Task: estimate the HSE06 result for AgHgI₂ in P1̄, #2.
Answer: theoretical band gap of the monolayer 2.67 eV

Task: estimate the HSE06 result for GaCrTe₃ in P2₁/m, #11.
Answer: theoretical band gap of the monolayer 0.54 eV

Q: What does HSE06 give for GeP2 in Pbam?
A: The theoretical band gap of the monolayer is 2.06 eV.

Q: What does r²SCAN+rVV10 give for AsTeSe₄ in C2/m, #12?
A: The theoretical band gap of the monolayer is 0.00 eV.

Task: estimate the HSE06 result for Hf2TiSe6 in C2/m.
Answer: theoretical band gap of the monolayer 0.79 eV

Q: What does r²SCAN+rVV10 give for As₂Se₂S in R3m, #160?
A: The theoretical band gap of the monolayer is 1.04 eV and the theoretical monolayer direct band gap is 1.20 eV.

Task: estimate the HSE06 result for In₂AlSbSe₆ in C2/c, #15.
Answer: theoretical band gap of the monolayer 2.26 eV

Q: What does r²SCAN+rVV10 give for AuPS₂ in Pm, #6?
A: The theoretical band gap of the monolayer is 1.06 eV, the theoretical monolayer direct band gap is 1.20 eV and the theoretical monolayer bandgap with SOC is 1.05 eV.